AuCsS2 (P4/mbm, No. 127)
functional: r2SCAN
remark: without LO-TO splitting
highest-frequency Γ mode without LO–TO splitting: 331 cm-1

AgBr3Cl3Na2Tl (P1, No. 1)
functional: PBEsol
bulk modulus B0: 26 GPa

ZrZnCu4 (F-43m)
functional: AM05
enthalpy of formation: -0.17 eV atom⁻¹

Ag2F6Pt (R-3, No. 148), +2.25% shear, axes [1-100] and [0001]
functional: PBEsol
low-frequency dielectric constant: 7.2

Al3As5B2 (Imm2, No. 44)
functional: TM
remark: doubtful
electron band mass: 0.31 mₑ

AuCuSn (I4mm, No. 107)
functional: r2SCAN
phonon-limited basal-plane resistivity at 300 K: 14.26 μΩ·cm
e-ph resistivity at 300 K (I ∥ c): 18.83 μΩ·cm
λe-ph: 0.682
electronic mean free path at T = 300 K: 7.363 nm

KRbAl2Se4 (Pm)
functional: r2SCAN
crystal density: 3.005 g/cm³
average distance from each atom to its closest neighbor: 2.643 Å
lattice parameter along the a axis: 6.978 Å
b-axis lattice constant: 6.077 Å
unit-cell edge length c: 7.247 Å
conventional unit cell angle β: 117.3 degrees

hexagonal GaInO3, -2.25% strain along the [11-20] axis, no transverse cell relaxation
functional: r2SCAN
remark: without LO-TO splitting
highest-frequency Γ mode without LO–TO splitting: 690 cm-1

ordered CdS0.2Te0.4Se0.4 (P1, No. 1)
functional: WC
calculated VBM–CBM gap: 0.45 eV

HfN2V (Pmmn, No. 59)
functional: PBEsol
remark: not the ground state; doubtful
DOS within ~0.2 eV of EF: 0.616 states/eV per atom

C3FLa2LiO9 (P-6m2, No. 187)
functional: r2SCAN
calculated VBM–CBM gap: 4.31 eV

ordered Ge0.75Sn0.25O2 (Pmmm, No. 47)
functional: PET-OMat-S (machine-learned potential)
orientation-averaged phonon thermal conductivity at 300 K: 18.22 W/m·K
isotopically pure lattice thermal conductivity κ_pure at 300 K, averaged over x, y and z: 18.82 W/m·K

Mo2NbSi2 (P4/mbm, No. 127)
functional: PBEsol
bulk modulus B0: 226 GPa

GaPtSc (P-6m2, No. 187)
functional: LDA
average volume per atom: 16.2 Å^3/atom

chalcopyrite AgAlS2 (I-42d, No. 122), at 1 gigapascals
functional: r2SCAN+D3(BJ)
low-frequency dielectric constant: 7.4

GeHfO4 (I41/a, No. 88), biaxially strained by +2.4% in the (001) plane, cell otherwise fixed
functional: mBJ
calculated VBM–CBM gap: 5.84 eV